Calculated properties

r2SCAN + SOC + Boltzmann transport with a constant mean free path predicts that tetragonal CuHf$_{2}$Sb$_{3}$ (space group P$\bar{4}$m2) (structure optimized with r2SCAN) (remark: the same calculation in r2SCAN missed its lab check; a component's sign depends on the scattering that is assumed; so anisotropic that a polycrystal's value can lie far from the mean) has an ordinary R$_{H}$ (B ∥ a, B → 0, 295 K) of -1.19 ×10⁻¹⁰ m³/C, a low-field ordinary Hall coeff. (295 K, B ∥ c, n-type negative) of 2.48 ×10⁻¹⁰ m³/C and an orientationally averaged weak-field ordinary Hall coefficient at 295 K of 0.031 ×10⁻¹⁰ m³/C.
r2SCAN + Boltzmann transport with a constant mean free path predicts that orthorhombic CoZrP (space group Pnma) (at the r2SCAN equilibrium geometry, lattice constants ordered b < a < c) (remark: this method missed its lab check; the bands' parts of the mean Hall coefficient nearly cancel, so unequal scattering could change even its sign) has an ordinary R$_{H}$ (B ∥ a, B → 0, 295 K) of -141 ×10⁻¹⁰ m³/C, an ordinary low-field Hall coefficient R$_{H}$ for B ∥ b at 295 K (negative for electrons) of 20.8 ×10⁻¹⁰ m³/C, a low-field ordinary Hall coeff. (295 K, B ∥ c, n-type negative) of 102 ×10⁻¹⁰ m³/C and an orientationally averaged weak-field ordinary Hall coefficient at 295 K of -6.00 ×10⁻¹⁰ m³/C.
PBEsol + Boltzmann transport with a constant mean free path gives melonite (nickel ditelluride) (structure optimized with r2SCAN) (remark: the same calculation in r2SCAN missed its lab check; without dispersion, so weakly bound layers or chains may lie too far apart; a component's sign depends on the scattering that is assumed) an ordinary R$_{H}$ (B ∥ a, B → 0, 295 K) of -1.72 ×10⁻¹⁰ m³/C, a low-field ordinary Hall coeff. (295 K, B ∥ c, n-type negative) of -1.00 ×10⁻¹⁰ m³/C and an orientationally averaged weak-field ordinary Hall coefficient at 295 K of -1.48 ×10⁻¹⁰ m³/C.
r2SCAN + Boltzmann transport with a constant relaxation time gives tetragonal Sn$_{3}$PdSr (space group I4mm) (structure optimized with r2SCAN) (remark: this method missed its lab check on Hall coefficients for a constant mean free path; a component's sign depends on the scattering that is assumed) an ordinary R$_{H}$ (B ∥ a, B → 0, 295 K) of 3.35 ×10⁻¹⁰ m³/C, a low-field ordinary Hall coeff. (295 K, B ∥ c, n-type negative) of 5.42 ×10⁻¹⁰ m³/C and an orientationally averaged weak-field ordinary Hall coefficient at 295 K of 4.04 ×10⁻¹⁰ m³/C.
r2SCAN + SOC + Boltzmann transport with a constant mean free path predicts that cubic Cu$_{2}$LiGe (space group Fm$\bar{3}$m) (structure optimized with r2SCAN) (remark: the same calculation in r2SCAN missed its lab check) has an ordinary low-field Hall coefficient R$_{H}$ at 295 K (negative for electrons) of 1.59 ×10⁻¹⁰ m³/C.
r2SCAN + SOC + Boltzmann transport with a constant mean free path predicts that LaZnSn (space group P63/mmc) (r2SCAN structure) (remark: the same calculation in r2SCAN missed its lab check; the mean Hall coefficient's sign depends on the scattering that is assumed) has an ordinary R$_{H}$ (B ∥ a, B → 0, 295 K) of -32.9 ×10⁻¹⁰ m³/C, a low-field ordinary Hall coeff. (295 K, B ∥ c, n-type negative) of -11.1 ×10⁻¹⁰ m³/C and an orientationally averaged weak-field ordinary Hall coefficient at 295 K of -25.6 ×10⁻¹⁰ m³/C.
LAK + Boltzmann transport with a constant relaxation time gives TaSn2 (space group Fddd) (r2SCAN structure, axes a < b < c) (remark: the same calculation in r2SCAN missed its lab check on Hall coefficients for a constant mean free path) an ordinary R$_{H}$ (B ∥ a, B → 0, 295 K) of -5.69 ×10⁻¹⁰ m³/C, an ordinary low-field Hall coefficient R$_{H}$ for B ∥ b at 295 K (negative for electrons) of -4.47 ×10⁻¹⁰ m³/C, a low-field ordinary Hall coeff. (295 K, B ∥ c, n-type negative) of 1.57 ×10⁻¹⁰ m³/C and an orientationally averaged weak-field ordinary Hall coefficient at 295 K of -2.86 ×10⁻¹⁰ m³/C.
HSE06 + Boltzmann transport with a constant relaxation time predicts that orthorhombic AlLuB$_{4}$ (space group Pbam) (crystal structure from r2SCAN, cell edges c, a, b in order of increasing length) (remark: the same calculation in r2SCAN missed its lab check on Hall coefficients for a constant mean free path; the mean Hall coefficient's sign depends on the scattering that is assumed; so anisotropic that a polycrystal's value can lie far from the mean) has an ordinary R$_{H}$ (B ∥ a, B → 0, 295 K) of 4.53 ×10⁻¹⁰ m³/C, an ordinary low-field Hall coefficient R$_{H}$ for B ∥ b at 295 K (negative for electrons) of -1.58 ×10⁻¹⁰ m³/C, a low-field ordinary Hall coeff. (295 K, B ∥ c, n-type negative) of -8.55 ×10⁻¹⁰ m³/C and an orientationally averaged weak-field ordinary Hall coefficient at 295 K of -1.87 ×10⁻¹⁰ m³/C.
HSE06 + Boltzmann transport with a constant mean free path predicts that rock-salt TiN (space group Fm-3m) (r2SCAN structure) (remark: the same calculation in r2SCAN missed its lab check) has an ordinary low-field Hall coefficient R$_{H}$ at 295 K (negative for electrons) of -0.873 ×10⁻¹⁰ m³/C.
RPBE + Boltzmann transport with electron-phonon scattering gives ScAu2In (space group Fm-3m) (remark: the same calculation in r2SCAN missed its lab check on Hall coefficients for a constant mean free path; the phonons aren't converged) an ordinary low-field Hall coefficient R$_{H}$ at 295 K (negative for electrons) of 0.527 ×10⁻¹⁰ m³/C and a lattice-scattering-limited Hall mobility at 295 K of 2.5 cm²/Vs.
HSE06 + Boltzmann transport with a constant relaxation time predicts that cubic Laves phase Au$_{2}$Na (structure optimized with r2SCAN) (remark: the same calculation in r2SCAN missed its lab check on Hall coefficients for a constant mean free path) has an ordinary low-field Hall coefficient R$_{H}$ at 295 K (negative for electrons) of -1.21 ×10⁻¹⁰ m³/C.
HSE06 + Boltzmann transport with a constant mean free path predicts that tetragonal RuTa (structure optimized with r2SCAN) (remark: the same calculation in r2SCAN missed its lab check; the lattice has imaginary phonons at 295 K in one or more functionals; the mean Hall coefficient's sign depends on the scattering that is assumed) has an ordinary R$_{H}$ (B ∥ a, B → 0, 295 K) of -0.392 ×10⁻¹⁰ m³/C, a low-field ordinary Hall coeff. (295 K, B ∥ c, n-type negative) of -1.27 ×10⁻¹⁰ m³/C and an orientationally averaged weak-field ordinary Hall coefficient at 295 K of -0.686 ×10⁻¹⁰ m³/C.
r2SCAN + SOC + Boltzmann transport with a constant relaxation time predicts that monoclinic Sr$_{3}$Ge$_{2}$N$_{2}$ (space group P2$_{1}$/m) (at the r2SCAN equilibrium geometry, lattice constants ordered b < a < c) (remark: the same calculation in r2SCAN missed its lab check on Hall coefficients for a constant mean free path; so anisotropic that a polycrystal's value can lie far from the mean; numerically unsure, as it hardly conducts in one direction) has an orientationally averaged weak-field ordinary Hall coefficient at 295 K of 3.24 ×10⁻¹⁰ m³/C.
LAK + Boltzmann transport with a constant mean free path predicts that Heusler AlScAu$_{2}$ (structure optimized with r2SCAN) (remark: the same calculation in r2SCAN missed its lab check) has an ordinary low-field Hall coefficient R$_{H}$ at 295 K (negative for electrons) of 1.04 ×10⁻¹⁰ m³/C.
r2SCAN + SOC + Boltzmann transport with a constant relaxation time predicts that Lu2CoGa8 (space group P4/mmm) (r2SCAN structure) (remark: the same calculation in r2SCAN missed its lab check on Hall coefficients for a constant mean free path; so anisotropic that a polycrystal's value can lie far from the mean) has an ordinary R$_{H}$ (B ∥ a, B → 0, 295 K) of -0.840 ×10⁻¹⁰ m³/C, a low-field ordinary Hall coeff. (295 K, B ∥ c, n-type negative) of -3.50 ×10⁻¹⁰ m³/C and an orientationally averaged weak-field ordinary Hall coefficient at 295 K of -1.73 ×10⁻¹⁰ m³/C.
r2SCAN + Boltzmann transport with a constant relaxation time predicts that orthorhombic In$_{2}$PtBa (space group Cmcm) (r2SCAN-relaxed structure, a < c < b) (remark: this method missed its lab check on Hall coefficients for a constant mean free path; the mean Hall coefficient's sign depends on the scattering that is assumed) has an ordinary R$_{H}$ (B ∥ a, B → 0, 295 K) of -2.09 ×10⁻¹⁰ m³/C, an ordinary low-field Hall coefficient R$_{H}$ for B ∥ b at 295 K (negative for electrons) of 5.37 ×10⁻¹⁰ m³/C, a low-field ordinary Hall coeff. (295 K, B ∥ c, n-type negative) of 1.24 ×10⁻¹⁰ m³/C and an orientationally averaged weak-field ordinary Hall coefficient at 295 K of 1.51 ×10⁻¹⁰ m³/C.
HSE06 + Boltzmann transport with a constant mean free path gives δ-ZrH2 (space group Fm-3m) (r2SCAN structure) (remark: the same calculation in r2SCAN missed its lab check; the lattice has imaginary phonons at 295 K in one or more functionals) an ordinary low-field Hall coefficient R$_{H}$ at 295 K (negative for electrons) of -2.15 ×10⁻¹⁰ m³/C.
r2SCAN + Boltzmann transport with a constant relaxation time gives hexagonal TaInSe$_{2}$ (space group P$\bar{6}$m2) (structure optimized with r2SCAN) (remark: this method missed its lab check on Hall coefficients for a constant mean free path; the lattice has imaginary phonons at 295 K in one or more functionals; a component's sign depends on the scattering that is assumed) an ordinary R$_{H}$ (B ∥ a, B → 0, 295 K) of 3.53 ×10⁻¹⁰ m³/C, a low-field ordinary Hall coeff. (295 K, B ∥ c, n-type negative) of -3.15 ×10⁻¹⁰ m³/C and an orientationally averaged weak-field ordinary Hall coefficient at 295 K of 1.31 ×10⁻¹⁰ m³/C.
r2SCAN + Boltzmann transport with a constant relaxation time gives ZrSb2 (space group Pnnm) (r2SCAN structure, axes c < a < b) (remark: this method missed its lab check on Hall coefficients for a constant mean free path; the mean Hall coefficient's sign depends on the scattering that is assumed; so anisotropic that a polycrystal's value can lie far from the mean) an ordinary R$_{H}$ (B ∥ a, B → 0, 295 K) of -18.4 ×10⁻¹⁰ m³/C, an ordinary low-field Hall coefficient R$_{H}$ for B ∥ b at 295 K (negative for electrons) of -10.2 ×10⁻¹⁰ m³/C, a low-field ordinary Hall coeff. (295 K, B ∥ c, n-type negative) of -56.2 ×10⁻¹⁰ m³/C and an orientationally averaged weak-field ordinary Hall coefficient at 295 K of -28.2 ×10⁻¹⁰ m³/C.
LAK + Boltzmann transport with a constant mean free path gives Hf3Ge2 (space group P4/mbm) (r2SCAN structure) (remark: the same calculation in r2SCAN missed its lab check; a component's sign depends on the scattering that is assumed) an ordinary R$_{H}$ (B ∥ a, B → 0, 295 K) of 0.689 ×10⁻¹⁰ m³/C, a low-field ordinary Hall coeff. (295 K, B ∥ c, n-type negative) of 3.13 ×10⁻¹⁰ m³/C and an orientationally averaged weak-field ordinary Hall coefficient at 295 K of 1.50 ×10⁻¹⁰ m³/C.
r2SCAN + SOC + Boltzmann transport with a constant relaxation time predicts that LaMgSi2 (space group I41/amd) (r2SCAN structure) (remark: the same calculation in r2SCAN missed its lab check on Hall coefficients for a constant mean free path; so anisotropic that a polycrystal's value can lie far from the mean) has an ordinary R$_{H}$ (B ∥ a, B → 0, 295 K) of -3.46 ×10⁻¹⁰ m³/C, a low-field ordinary Hall coeff. (295 K, B ∥ c, n-type negative) of -4.44 ×10⁻¹⁰ m³/C and an orientationally averaged weak-field ordinary Hall coefficient at 295 K of -3.79 ×10⁻¹⁰ m³/C.
RPBE + Boltzmann transport with electron-phonon scattering predicts that hcp magnesium (remark: the same calculation in r2SCAN missed its lab check on Hall coefficients for a constant mean free path) has an ordinary R$_{H}$ (B ∥ a, B → 0, 295 K) of -0.712 ×10⁻¹⁰ m³/C, a low-field ordinary Hall coeff. (295 K, B ∥ c, n-type negative) of -1.13 ×10⁻¹⁰ m³/C, an orientationally averaged weak-field ordinary Hall coefficient at 295 K of -0.850 ×10⁻¹⁰ m³/C and a Hall mobility μ$_{H}$ limited by electron-phonon scattering (T = 295 K, from orientationally averaged quantities) of 21 cm²/Vs.
LAK + Boltzmann transport with a constant mean free path predicts that tetragonal CuYAs$_{2}$ (space group P4/nmm) (structure optimized with r2SCAN) (remark: the same calculation in r2SCAN missed its lab check; the mean Hall coefficient's sign depends on the scattering that is assumed; so anisotropic that a polycrystal's value can lie far from the mean; numerically unsure, as it hardly conducts in one direction) has an ordinary R$_{H}$ (B ∥ a, B → 0, 295 K) of 0.391 ×10⁻¹⁰ m³/C, a low-field ordinary Hall coeff. (295 K, B ∥ c, n-type negative) of 2.33 ×10⁻¹⁰ m³/C and an orientationally averaged weak-field ordinary Hall coefficient at 295 K of 1.04 ×10⁻¹⁰ m³/C.
PBEsol + Boltzmann transport with a constant relaxation time gives hexagonal Al$_{2}$PtHf$_{6}$ (space group P$\bar{6}$2m) (structure optimized with r2SCAN) (remark: the same calculation in r2SCAN missed its lab check on Hall coefficients for a constant mean free path; so anisotropic that a polycrystal's value can lie far from the mean) an ordinary R$_{H}$ (B ∥ a, B → 0, 295 K) of -2.50 ×10⁻¹⁰ m³/C, a low-field ordinary Hall coeff. (295 K, B ∥ c, n-type negative) of 10.7 ×10⁻¹⁰ m³/C and an orientationally averaged weak-field ordinary Hall coefficient at 295 K of 1.91 ×10⁻¹⁰ m³/C.
HSE06 + Boltzmann transport with a constant relaxation time gives YWC2 (space group Pnma) (r2SCAN structure, axes b < a < c) (remark: the same calculation in r2SCAN missed its lab check on Hall coefficients for a constant mean free path; the mean Hall coefficient's sign depends on the scattering that is assumed; so anisotropic that a polycrystal's value can lie far from the mean) an ordinary R$_{H}$ (B ∥ a, B → 0, 295 K) of 2.51 ×10⁻¹⁰ m³/C, an ordinary low-field Hall coefficient R$_{H}$ for B ∥ b at 295 K (negative for electrons) of -8.64 ×10⁻¹⁰ m³/C, a low-field ordinary Hall coeff. (295 K, B ∥ c, n-type negative) of 7.10 ×10⁻¹⁰ m³/C and an orientationally averaged weak-field ordinary Hall coefficient at 295 K of 0.323 ×10⁻¹⁰ m³/C.
HSE06 + Boltzmann transport with a constant mean free path predicts that AuAl (space group P21/m) (r2SCAN structure, axes b < a < c) (remark: the same calculation in r2SCAN missed its lab check; a component's sign depends on the scattering that is assumed; so anisotropic that a polycrystal's value can lie far from the mean) has an orientationally averaged weak-field ordinary Hall coefficient at 295 K of 0.562 ×10⁻¹⁰ m³/C.
HSE06 + Boltzmann transport with a constant relaxation time gives tetragonal Pd$_{2}$Zr (space group I4/mmm) (structure optimized with r2SCAN) (remark: the same calculation in r2SCAN missed its lab check on Hall coefficients for a constant mean free path; the lattice has imaginary phonons at 295 K in one or more functionals; the mean Hall coefficient's sign depends on the scattering that is assumed; so anisotropic that a polycrystal's value can lie far from the mean) an ordinary R$_{H}$ (B ∥ a, B → 0, 295 K) of -6.00 ×10⁻¹⁰ m³/C, a low-field ordinary Hall coeff. (295 K, B ∥ c, n-type negative) of 0.865 ×10⁻¹⁰ m³/C and an orientationally averaged weak-field ordinary Hall coefficient at 295 K of -3.71 ×10⁻¹⁰ m³/C.
r2SCAN + Boltzmann transport with a constant mean free path gives Ni₄LuP₂ (space group P4₂/mnm) (structure optimized with r2SCAN) (remark: this method missed its lab check; the bands' parts of the mean Hall coefficient nearly cancel, so unequal scattering could change even its sign) an ordinary R$_{H}$ (B ∥ a, B → 0, 295 K) of 0.591 ×10⁻¹⁰ m³/C, a low-field ordinary Hall coeff. (295 K, B ∥ c, n-type negative) of 4.97 ×10⁻¹⁰ m³/C and an orientationally averaged weak-field ordinary Hall coefficient at 295 K of 2.05 ×10⁻¹⁰ m³/C.
PBEsol + Boltzmann transport with a constant relaxation time predicts that LuAu2In (space group Fm-3m) (r2SCAN structure) (remark: the same calculation in r2SCAN missed its lab check on Hall coefficients for a constant mean free path; the mean Hall coefficient's sign depends on the scattering that is assumed) has an ordinary low-field Hall coefficient R$_{H}$ at 295 K (negative for electrons) of -0.082 ×10⁻¹⁰ m³/C.
PBEsol + Boltzmann transport with a constant mean free path gives orthorhombic CoMo$_{2}$B$_{2}$ (space group Immm) (r2SCAN-optimized geometry with lattice parameters a < b < c) (remark: the same calculation in r2SCAN missed its lab check) an ordinary R$_{H}$ (B ∥ a, B → 0, 295 K) of 0.143 ×10⁻¹⁰ m³/C, an ordinary low-field Hall coefficient R$_{H}$ for B ∥ b at 295 K (negative for electrons) of -0.679 ×10⁻¹⁰ m³/C, a low-field ordinary Hall coeff. (295 K, B ∥ c, n-type negative) of 1.79 ×10⁻¹⁰ m³/C and an orientationally averaged weak-field ordinary Hall coefficient at 295 K of 0.417 ×10⁻¹⁰ m³/C.
HSE06 + Boltzmann transport with a constant relaxation time gives cubic indium monotelluride (InTe) (space group Fm$\bar{3}$m) (structure optimized with r2SCAN) (remark: the same calculation in r2SCAN missed its lab check on Hall coefficients for a constant mean free path; without dispersion, so weakly bound layers or chains may lie too far apart) an ordinary low-field Hall coefficient R$_{H}$ at 295 K (negative for electrons) of -3.78 ×10⁻¹⁰ m³/C.
PBEsol + Boltzmann transport with a constant relaxation time gives cubic InPd (space group Pm$\bar{3}$m) (structure optimized with r2SCAN) (remark: the same calculation in r2SCAN missed its lab check on Hall coefficients for a constant mean free path) an ordinary low-field Hall coefficient R$_{H}$ at 295 K (negative for electrons) of 0.439 ×10⁻¹⁰ m³/C.